Simulation summary

compound & symmetry & functional & result \\
\hline
Ga2SbP & I-42d & r²SCAN shifted to the HSE06 gap & refractive index at 589 nm (E ⊥ c) 4.03; refractive index n$_{c}$ at 589 nm 4.02 \\
FrCaPS4 & P21/m & r²SCAN+rVV10 shifted to the HSE06 gap & refractive index n (λ → ∞) 2.07; electronic contribution to the dielectric constant 4.28; index of refraction at 589 nm 2.13; optical birefringence (λ → ∞) 0.039; Δn at 589 nm 0.047; Abbe coefficient 23 \\
Hf2 Rh1 Ru1 & No. 51 & r2SCAN & ω$_{p}$ 5.05 eV; r.m.s. Fermi speed 4.87 ×10⁵ m/s; interconnect figure of merit ρλ 10.3 ×10⁻¹⁶ Ω m²; smallest intraband plasma frequency 4.74 eV; plasma frequency along the direction where it is highest 5.37 eV; resistivity × MFP along the best axis 9.14 ×10⁻¹⁶ Ω m² \\
Ag1 In1 Pd1 Zn1 & No. 216 & r2SCAN & mean atomic volume 16.6 Å³ per atom \\
TlY2CuSe4 & Cmcm & r²SCAN+rVV10 & heat of formation -1.53 eV atom⁻¹ \\
Cu1 Ge2 Nb1 & No. 129 & r2SCAN & C$_{11}$ 258 GPa; C$_{12}$ 116 GPa; C$_{13}$ 102 GPa; C$_{33}$ 227 GPa; C$_{44}$ 93.1 GPa; C$_{66}$ 113 GPa \\
Cu1 Ge3 V12 & No. 47 & r2SCAN & V 3d partial density of states at the Fermi level per eV per V atom 1.19; Cu 3d partial density of states at the Fermi level per eV per Cu atom 0.21; Ge 4s partial density of states at the Fermi level per eV per Ge atom 0.015; Ge 4p partial density of states at the Fermi level per eV per Ge atom 0.17 \\
MnRhZn6 & P-6m2 & r2SCAN & imaginary dielectric function ε$_{2}$ (interband only) at 0.5 eV 57; imaginary dielectric function ε$_{2}$ (interband only) at 0.75 eV 41; imaginary dielectric function ε$_{2}$ (interband only) at 1 eV 37; imaginary dielectric function ε$_{2}$ (interband only) at 1.25 eV 29; imaginary dielectric function ε$_{2}$ (interband only) at 1.5 eV 22; imaginary dielectric function ε$_{2}$ (interband only) at 2 eV 17 \\